r2SCAN+rVV10 gives the reaction AlCH3(g) → AlCH3* (adsorption of a growth species) on H-covered AlN(000-1) (H on three top atoms in four, 1.00 nm² cell) (remark: its k-points omit Γ, so the gap may be too wide) a slab HOMO level before adsorption, relative to the vacuum level of -4.27 eV and a LUMO level of the slab before adsorption (vacuum level = 0) of -0.69 eV.
r2SCAN+rVV10 gives the etch step F2(g) → F (on a further Ge and a further Ge) + F (on the site's own Ge), with the surface's Ge-Ge parted (the first reaction of F2 near the Ge-Ge back bond of (*Ge)GeF3; once the site has reacted with 2 F2) on Ge(100)-(2×1), with one F on each dimer atom (1.28 nm² cell) (remark: its k-points omit Γ, so the gap may be too wide) a HOMO level of the slab before the etch step (E<sub>vac</sub> = 0) of -7.50 eV and an E<sub>LUMO</sub> (slab, before reaction, vs. vacuum) of -6.06 eV.
r2SCAN+rVV10 gives the reaction O-SiHMe(OEt)* + H2O → O-SiHMe(OH)* + EtOH (co-reactant's ligand exchange; following O-H* + SiHMe(OEt)2 → O-SiHMe(OEt)* + EtOH; the grafted Si is bonded to one O of the surface) on α-cristobalite SiO<sub>2</sub>(101) with a single-silanol density of 4.9 nm⁻² (simulation cell of area 1.63 nm²) a slab HOMO energy vs. vacuum after reaction (any gas-phase product removed) of -7.91 eV, a lowest unoccupied eigenvalue of the final-state slab (E<sub>vac</sub> = 0, any gas-phase product removed) of -1.48 eV and a change in outward dipole moment per cell from the pre-reaction to the post-reaction surface (any gaseous product removed) of -0.33 e Å.
r2SCAN+rVV10 gives the reaction Si-H* + In(acac)3 → Si-In(acac)2* + Hacac (ligand exchange on a hydrogen-ended surface) on (2×1) dimer reconstruction of silicon (100) bearing one chemisorbed hydrogen atom on each dimer atom (simulation cell of area 1.18 nm²) (remark: its k-points omit Γ, so the gap may be too wide) an E<sub>HOMO</sub> (slab, vs. vacuum, before reaction) of -5.26 eV, a pre-reaction slab LUMO (vs. vacuum) of -3.56 eV, a slab HOMO energy vs. vacuum after reaction (any gas-phase product removed) of -4.58 eV and a lowest unoccupied eigenvalue of the final-state slab (E<sub>vac</sub> = 0, any gas-phase product removed) of -2.88 eV.
r2SCAN+rVV10 predicts that the etch step (*N)SiF3 + PF3(g) → *N(PF2) + SiF4(g) (PF3 breaking the last Si-N back bond; once the site has reacted with 2 HF) on β-Si<sub>3</sub>N<sub>4</sub>(0001) surface with 6.0 NH<sub>2</sub> groups and 6.0 NH groups per nm² (in-plane cell area of 1.50 nm²) has a HOMO level of the slab before the etch step (E<sub>vac</sub> = 0) of -4.72 eV, an E<sub>LUMO</sub> (slab, before reaction, vs. vacuum) of -0.74 eV, a slab HOMO energy vs. vacuum after reaction, with any gas-phase product removed of -4.62 eV and a lowest unoccupied orbital energy ε<sub>LUMO</sub> of the slab relative to E<sub>vac</sub> (post-step, any volatile product removed) of -0.70 eV.
r2SCAN+rVV10 predicts that the etch step (*Si)GeCl3 → *SiCl + GeCl2(g) (GeCl2 leaving; once the site has reacted with 2 HCl) on Si<sub>0.5</sub>Ge<sub>0.5</sub>(100)-(2×1):Cl (one Cl per dimer atom) (1.22 nm² cell, at the germanium atom that initially has bonds of 2.15, 2.15 and 2.15 Å to chlorine and 2.43 Å to silicon and loses the 2.15 and 2.43 Å bonds) (remark: includes the strain of a crowded layer; its k-points omit Γ, so the gap may be too wide; may include the relief of strain in an etched pit; one random arrangement of the alloy) has a slab HOMO energy vs. vacuum after reaction, with any gas-phase product removed of -6.25 eV and a lowest unoccupied orbital energy ε<sub>LUMO</sub> of the slab relative to E<sub>vac</sub> (post-step, any volatile product removed) of -4.64 eV.
r2SCAN+rVV10 gives the etch step CHF3(g) → CHF2 (on 1 La and 1 O) + F (on 3 La), with the surface's La-O formed (CHF3 breaking its C-F bond) on h-La<sub>2</sub>O<sub>3</sub>(0001), bare (in-plane cell area of 1.20 nm²) a HOMO level of the slab before the etch step (E<sub>vac</sub> = 0) of -5.80 eV, an E<sub>LUMO</sub> (slab, before reaction, vs. vacuum) of -1.34 eV and a change in outward dipole moment per cell from the initial surface to the transition state of 0.08 e Å.
r2SCAN+rVV10 gives a neutral Ca atom on Al's site in clean AlN(11-20) (1.07 nm² cell) (remark: includes a rearrangement of the surface; its k-points omit Γ, so the gap may be too wide) a highest occupied level of the slab (with Ca in the third atomic layer, relative to vacuum) of -5.80 eV, a lowest unoccupied level of the slab (with Ca in the third atomic layer, relative to vacuum) of -5.51 eV, a highest occupied level of the slab (with Ca in the fourth atomic layer, relative to vacuum) of -5.45 eV and a lowest unoccupied level of the slab (with Ca in the fourth atomic layer, relative to vacuum) of -5.14 eV.